- As1 O6 Sc1 Zn2 (space group C2/c): DFT-HSE06 theoretical VBM–CBM gap 4.19 eV
- La-Mg-Al compound La2MgAl3 (space group P63/mmc): DFT-r2SCAN bandwidth of hyperbolic dispersion 0.00 eV, mean imaginary dielectric constant ε₂ due to interband transitions at wavelengths of 800 to 2500 nm 45
- Cl1 Mn1 O6 Se2 Sm1 (space group P-1): r2SCAN+U magnitude of e²qQ/h at the Cl site 3.85 MHz, highest pure quadrupole resonance frequency of chlorine 2.03 MHz
- LaNiGa (space group P21/c): DFT-r2SCAN partial DOS of La 5d states at EF per eV and La atom 0.56, partial DOS of La 4f states at EF per eV and La atom 0.070, partial DOS of Ni 3d states at EF per eV and Ni atom 0.27, partial DOS of Ga 4s states at EF per eV and Ga atom 0.028, partial DOS of Ga 4p states at EF per eV and Ga atom 0.32